transition-state theory on ωB97M-V//r²SCAN+rVV10 gives the reaction O-H* + Hf(NMe2)4 → O-Hf(NMe2)3* + HNMe2 (Hf(NMe2)4 = tetrakis(dimethylamido)hafnium) at a full inhibitor layer of 1,2,4-triazole (bound by triazole + OH* → C2H2N3* + H2O; 4.2 per nm²), less one molecule per cell, on amorphous HfO2 with 6.7 OH per nm² (1.19 nm² cell, gas at 10 Pa) (remark: not checked against measurements; one patch of a glass that a learned potential made; the top may be a constrained point on the way into the layer; with estimated vibrations) a Arrhenius activation energy of the reaction from the adsorbed state (250 °C) of 0.75 eV, a log10 of the rate constant of the reaction from the adsorbed state in s⁻¹ (250 °C) of 5.9 and a log10 of the reverse rate constant in s⁻¹ (250 °C) of 2.9.
r²SCAN+rVV10 gives MoCl5 adsorbed on a full inhibitor layer of 1-octanethiol (bound by OctSH → C8H17S* + ½ H2; 6.1 per nm²), less one molecule per cell, on clean W(110) surface (slab cell with a surface area of 1.48 nm²) (remark: not checked against measurements; it binds more strongly between the inhibitors; the adsorbed precursor is ionized, so this holds only at about one per cell) a molecular adsorption energy (negative if bound) of -1.26 eV.